Calculated properties

amorphous mixed oxide of indium, gallium and zinc in the atomic proportions 3:1:2, H atom (neighbours Ga at 1.73 Å (which has 4 O), In at 1.92 Å (4 O), In at 2.35 Å (6 O); nearest O at 2.28 and 2.37 Å) at interstitial H (charge -1; as H on metal; nearest metals Ga at 1.7 Å, In at 1.9 Å, In at 2.3 Å, Zn at 3.2 Å and Ga at 3.5 Å)
functional: r2SCAN
remark: such values missed their lab check, which had only other elements; a learned potential made the glass; usually not the lowest form at this charge
²H quadrupole coupling constant C_Q: -0.042 MHz
electric field gradient asymmetry parameter: 0.86

amorphous mixed oxide of indium, gallium and zinc in the atomic proportions 4:1:1, H atom (neighbours Ga at 1.69 Å (which has 3 O), In at 2.08 Å (5 O); nearest O at 2.53 and 2.65 Å) at an O vacancy holding one H (charge +1; as H on metal; the missing O was bonded to 2 In, 1 Ga and 1 Zn; nearest metals Ga at 1.6 Å, Zn at 2.1 Å, In at 2.4 Å, In at 2.5 Å and Ga at 3.2 Å)
functional: r2SCAN
remark: such values missed their lab check, which had only other elements; a learned potential made the glass
²H quadrupole coupling constant C_Q: 0.042 MHz
electric field gradient asymmetry parameter: 0.67

amorphous mixed oxide of indium, gallium and zinc in the atomic proportions 3:2:1, H atom (neighbours In at 1.84 Å (which has 5 O), In at 1.93 Å (5 O); nearest O at 2.47 and 2.53 Å) at interstitial H (charge -1; as H on metal; nearest metals In at 1.8 Å, In at 1.9 Å, Ga at 2.9 Å, Ga at 3.0 Å and Ga at 3.1 Å)
functional: LAK on r2SCAN geometries
remark: such values missed their lab check, which had only other elements; a learned potential made the glass; usually not the lowest form at this charge; includes a lasting rearrangement of the glass
²H quadrupole coupling constant C_Q: 0.070 MHz
electric field gradient asymmetry parameter: 0.14

amorphous mixed oxide of indium, gallium and zinc in the atomic proportions 1:4:1, H atom (of a hydroxyl; nearest O at 1.002 and 1.77 Å; its O has Ga at 1.97 Å (which has 4 O), Ga at 2.04 Å (4 O), Zn at 2.09 Å (4 O)) at interstitial H (charge -1; as a hydroxyl; nearest metals Ga at 2.3 Å, Zn at 2.6 Å, Ga at 2.6 Å, In at 2.8 Å and Zn at 2.9 Å)
functional: HSE06 on r2SCAN geometries
remark: such values missed their lab check, which had only other elements; a learned potential made the glass; metals trap two of the electrons, and in HSE06 such forms are almost never as stable as charge +1; includes a lasting rearrangement of the glass
²H quadrupole coupling constant C_Q: 0.197 MHz
electric field gradient asymmetry parameter: 0.06

indium zinc oxide (amorphous, 2 In per 1 Zn), H atom (neighbours In at 1.88 Å (which has 5 O), In at 2.11 Å (5 O); nearest O at 2.73 and 2.87 Å) at an O vacancy holding one H (charge +1; as H on metal; the missing O was bonded to 3 In and 1 Zn; nearest metals In at 2.1 Å, In at 2.2 Å, In at 2.5 Å, Zn at 2.7 Å and In at 3.6 Å)
functional: LAK on r2SCAN geometries
remark: such values missed their lab check, which had only other elements; a learned potential made the glass; includes a lasting rearrangement of the glass
²H quadrupole coupling constant C_Q: 0.051 MHz
electric field gradient asymmetry parameter: 0.05

amorphous mixed oxide of indium, gallium and zinc in the atomic proportions 2:1:3, H atom (of a hydroxyl; nearest O at 0.997 and 1.74 Å; its O has Zn at 2.01 Å (which has 4 O), Zn at 2.05 Å (4 O), In at 2.42 Å (5 O)) at an O vacancy holding two H (charge +2; as one H on metal and a hydroxyl; the missing O was bonded to 2 In and 2 Zn; nearest metals In at 2.1 Å, In at 2.2 Å, Zn at 2.6 Å, Zn at 3.1 Å and Zn at 3.2 Å)
functional: r2SCAN
remark: such values missed their lab check, which had only other elements; a learned potential made the glass
²H quadrupole coupling constant C_Q: 0.202 MHz
electric field gradient asymmetry parameter: 0.02

amorphous mixed oxide of indium, gallium and zinc in the atomic proportions 5:1:6, H atom (of a hydroxyl; nearest O at 0.988 and 1.74 Å; its O has In at 2.14 Å (which has 6 O), In at 2.40 Å (5 O)) at an O vacancy holding two H (charge +2; as one H on metal and a hydroxyl; the missing O was bonded to 2 In and 1 Ga; nearest metals Ga at 1.8 Å, In at 2.3 Å, In at 2.4 Å, Zn at 3.4 Å and Zn at 3.7 Å)
functional: HSE06 on r2SCAN geometries
remark: such values missed their lab check, which had only other elements; a learned potential made the glass
²H quadrupole coupling constant C_Q: 0.222 MHz
electric field gradient asymmetry parameter: 0.07

amorphous Ga-Zn oxide (Ga:Zn = 2:1), H atom (of a hydroxyl; nearest O at 0.975 and 1.93 Å; its O has Ga at 1.91 Å (which has 5 O), Zn at 1.94 Å (4 O)) at interstitial H (charge +1; as a hydroxyl; nearest metals Zn at 2.3 Å, Ga at 2.4 Å, Ga at 2.9 Å, Zn at 3.0 Å and Ga at 3.1 Å)
functional: LAK on r2SCAN geometries
remark: such values missed their lab check, which had only other elements; a learned potential made the glass; includes a lasting rearrangement of the glass
²H quadrupole coupling constant C_Q: 0.262 MHz
electric field gradient asymmetry parameter: 0.12